First-principles data

Compound & Symmetry & Case & Theory & Result \\
\hline
orthorhombic Pd5Si & Cmcm & - & LDA & DOS near E_F (about ±0.4 eV) 0.711 states/eV per atom \\
Ti7CN6 & C2/m & - & GGA-PBEsol & DOS near E_F (about ±0.4 eV) 0.386 states/eV per atom \\
orthorhombic In2ScS4 & Imma & neutral missing scandium atom, supercell of 28 atoms & r²SCAN & DOS near E_F (about ±0.4 eV) 0.190 states/eV per atom \\
orthorhombic Sc5Se4S & Immm & neutral missing selenium atom (site 2 of 2), supercell of 30 atoms & GGA-PBEsol & DOS near E_F (about ±0.4 eV) 0.592 states/eV per atom \\
monoclinic Cr2Mn3RbS8 & C2/m & - & GGA-PBEsol & DOS near E_F (about ±0.4 eV) 0.538 states/eV per atom; spin polarization P close to the Fermi level -31.39 %; highest spin magnetic moment among all atomic sites 2.731 μB; mixing energy relative to RbCr5S8 and RbMn5S8 in the C2/m structure 8.533 meV per atom \\
Sc3Ir2Cu & P4/mmm & neutral Sc vacancy (8-fold site), 24-atom cell & GGA-PBEsol & DOS near E_F (about ±0.4 eV) 0.502 states/eV per atom \\
tetragonal ZnAu2Pt & P4mm & aluminum incorporated on the zinc sublattice, x_Al = 25% & r²SCAN & DOS near E_F (about ±0.4 eV) 0.279 states/eV per atom \\
tetragonal Ni2UP2 & I4/mmm & - & LDA & DOS near E_F (about ±0.4 eV) 1.405 states/eV per atom; spin polarization P close to the Fermi level 32.93 %; highest spin magnetic moment among all atomic sites 1.159 μB \\